Simulation summary

formula & system & theory & remark & thermochemical threshold energy at 0 K [eV] \\
\hline
gas-phase dissociative electron attachment e⁻ + Cu(acac)(NH3) → Cu(acac)⁻ + NH3 & acac: acetylacetonato & ωB97M-V//ωB97X-D3(BJ) & not checked against measurements & 0.86 \\
ZnCl⁻ + NSi$_{2}$H$_{6}$ channel of dissociative attachment to ZnCl(NSi$_{2}$H$_{6}$) in the gas phase & - & CCSD(T)//ωB97X-D3(BJ) & not checked against measurements & 1.99 \\